First-principles data

With GGA-PBEsol, we obtain for LiZnCdGaSe4 (I-4) (+0.75% biaxial strain in the (110) plane) a cell volume per atom of 24.3 A^3/atom.
Calculations on CsRbLa2O4 (P-6m2) (-2% uniaxial strain along [1-100]) with DD-RSH-CAM yield a calculated bandgap of 5.59 eV.
With mBEEF, we obtain for HfTi3Co2Au2 (Cm) (at 10 GPa) a DOS within ~0.4 eV of EF of 0.748 states/eV per atom.
Calculations on Mg2ZnHgSe4 (Cm, monoclinic) (+2% uniaxial strain along [100]) with MACE-MPA-0 (machine-learned potential) yield a cell volume per atom of 27.4 A^3/atom.
Calculations on Fe3Cu (Pmm2, orthorhombic) with LDA (remark: doubtful) yield a DOS within ~0.4 eV of EF of 1.245 states/eV per atom, a spin polarisation of the electronic states near the Fermi level of 21.20 %, a largest atomic spin magnetic moment of 1.599 Bohr magnetons, a magnetocrystalline anisotropy K per atom (K > 0 for an easy axis) of 0.001 meV atom⁻¹, a volumetric magnetocrystalline anisotropy Kmc (positive for easy axis, negative for easy plane) of 0.008 MJ/m³ and an orbital moment m_orb of the most strongly magnetic element of 0.027 Bohr magnetons.
Calculations on In2SnI6 (R3, rhombohedral) with r2SCAN+D3(BJ) yield a CBM effective mass of 0.49 m_0.
Calculations on NiPd3Au3Al (C2, monoclinic) with SevenNet-0 (machine-learned potential) yield a ΔE relative to the C2/c configuration of 5.571 meV atom⁻¹.
Calculations on Ga2AsBi (I-42d, tetragonal) with GGA-PBEsol (remark: without LO-TO splitting) yield a highest optical phonon frequency at Γ of 245 cm^-1.
Calculations on Sr2Ti2As2OF2 (I4/mmm, tetragonal) (on the lattice of Sr2Ti2Sb2OF2) with r²SCAN yield an average nearest-neighbor distance of 2.423 angstrom and an average nearest-neighbor distance at the 4-coordinate As site of 2.749 angstrom.
Calculations on KVCl6 (F-43m, cubic) (+2% uniaxial strain along [111]) with SevenNet-0 (machine-learned potential) yield a cell volume per atom of 31.0 A^3/atom.
With HSE06, we obtain for Ba2PbMoO6 (C2/m, monoclinic) a cell volume per atom of 16.0 A^3/atom.
With r²SCAN, we obtain for Zr8NiRuGa2 (P422, tetragonal) (remark: doubtful: the average over energy may be far from the value at the Fermi level itself, and can even change the other way) a DOS within ~0.4 eV of EF of 1.146 states/eV per atom.